First-principles data

According to a search for surface states (r2SCAN), chalcopyrite copper aluminum disulfide in I-42d (remark: may differ on a face or cut of like energy) has a calculated part of the gap that surface states fill of 0.09 eV, a calculated reach of filled surface states into the gap of 0.00 eV and a calculated reach of empty surface states into the gap of 0.09 eV.
According to a search for surface states (r2SCAN+rVV10), AgCuMgSiTe<sub>4</sub> in I-4 (remark: a learned potential puts a cut that couldn't be used 0.11 J/m² lower) has a calculated part of the gap that surface states fill of 0.00 eV, a calculated reach of filled surface states into the gap of 0.00 eV and a calculated reach of empty surface states into the gap of 0.00 eV.
At the a search for surface states (r2SCAN+rVV10) level, Cu<sub>2</sub>MgSiSe<sub>3</sub>S in Pmn2<sub>1</sub> shows a calculated part of the gap that surface states fill of 0.00 eV, a calculated reach of filled surface states into the gap of 0.00 eV and a calculated reach of empty surface states into the gap of 0.00 eV.
At the a search for surface states (r2SCAN) level, Mg<sub>2</sub>CdZn<sub>2</sub>S<sub>5</sub> in Pmm2 (remark: may differ on a face or cut of like energy) shows a calculated part of the gap that surface states fill of 0.02 eV, a calculated reach of filled surface states into the gap of 0.02 eV and a calculated reach of empty surface states into the gap of 0.00 eV.
At the a search for surface states (r2SCAN+rVV10) level, SrCa<sub>2</sub>Pb<sub>4</sub>S<sub>7</sub> in C2/m (face: (3 1 1)) shows a calculated part of the gap that surface states fill of 0.00 eV, a calculated reach of filled surface states into the gap of 0.00 eV and a calculated reach of empty surface states into the gap of 0.00 eV.
At the a search for surface states (r2SCAN+rVV10) level, Si2O3Cl2 in R-3 (remark: a learned potential puts a cut that couldn't be used 0.31 J/m² lower) shows a calculated part of the gap that surface states fill of 4.15 eV, a calculated reach of filled surface states into the gap of 2.37 eV and a calculated reach of empty surface states into the gap of 1.78 eV.
At the a search for surface states (r2SCAN) level, BeGeN<sub>2</sub> in Pbam shows a calculated part of the gap that surface states fill of 0.04 eV, a calculated reach of filled surface states into the gap of 0.00 eV and a calculated reach of empty surface states into the gap of 0.04 eV.
According to a search for surface states (r2SCAN), BaMg<sub>2</sub>CdAl<sub>2</sub>Ge<sub>2</sub>O<sub>10</sub>F<sub>2</sub> in C2 has a calculated part of the gap that surface states fill of 0.07 eV, a calculated reach of filled surface states into the gap of 0.07 eV and a calculated reach of empty surface states into the gap of 0.00 eV.
At the a search for surface states (r2SCAN) level, Mg<sub>2</sub>CdZnTe<sub>4</sub> in I-4 (remark: may differ on a face or cut of like energy) shows a calculated part of the gap that surface states fill of 0.01 eV, a calculated reach of filled surface states into the gap of 0.01 eV and a calculated reach of empty surface states into the gap of 0.00 eV.
According to a search for surface states (r2SCAN), Be<sub>4</sub>TeSe<sub>3</sub> in Pmn2<sub>1</sub> (remark: may differ on a face or cut of like energy) has a calculated part of the gap that surface states fill of 0.28 eV, a calculated reach of filled surface states into the gap of 0.00 eV and a calculated reach of empty surface states into the gap of 0.28 eV.
According to a search for surface states (r2SCAN), CuBe<sub>2</sub>AlTe<sub>3</sub>Se in P1 (remark: may differ on a face or cut of like energy) has a calculated part of the gap that surface states fill of 0.56 eV, a calculated reach of filled surface states into the gap of 0.00 eV and a calculated reach of empty surface states into the gap of 0.56 eV.
At the a search for surface states (r2SCAN) level, Ga4Hf3O12 in C2/m (remark: may differ on a face or cut of like energy) shows a calculated part of the gap that surface states fill of 0.83 eV, a calculated reach of filled surface states into the gap of 0.82 eV and a calculated reach of empty surface states into the gap of 0.01 eV.